HgAl2S4 in Fd-3m was studied in r²SCAN, where its computed direct band gap equals 1.75 eV. Within HSE, AlB2P3O12 in C2 is found to have a computed band-gap energy of 8.4 eV. α-CaAlF5 in C2/c was studied in r²SCAN, where its computed direct band gap equals 8.21 eV. Within r²SCAN, LiPt2Cu in R-3m is found to have a bulk resistivity at room temperature of 5 μΩ·cm.